{"formula": "HgO4Y2", "sg": "#12", "xc": "DD-RSH-CAM with spin-orbit coupling", "computed energy band gap [eV]": 4.75}
{"formula": "AsSc3Te2", "sg": "#166", "xc": "vdW-DF3-opt2", "min. optical phonon freq. (Γ point) [cm-1]": 100, "frequency of the highest optical mode at q = 0 neglecting LO–TO splitting [cm-1]": 256}
{"formula": "anatase O2Ti (101) surface", "experimental value": "O2Ti (anatase, I41/amd): mean surface energy 0.74 J/m² (anhydrous surface)", "xc": "DFT (r2SCAN)", "surface energy γ [J m⁻²]": 0.67}
{"formula": "FeSb2Ti5", "sg": "#140", "xc": "DFT (r2SCAN)", "remark": "the magnetic order is undecided", "maximum local magnetic moment [Bohr magnetons]": 2.29, "Js [T]": 0.21, "abs((N_↑ − N_↓)/(N_↑ + N_↓)) at EF [%]": 17, "magnetic energy difference ΔE = E_other − EFM (lowest-energy other order) [meV per magnetic atom]": 2}